crystal  space group  case  method  remark  result
BaPbZr2O6  Pmm2, no. 25  biaxial ε∥ = +3%, (010) plane  PBE  -  strain energy 16.79 meV atom⁻¹; mean in-plane stress (negative in compression) 5.424 GPa
La2YAlO6  P3m1, no. 156  -  r²SCAN  doubtful  electron effective mass 0.63 m0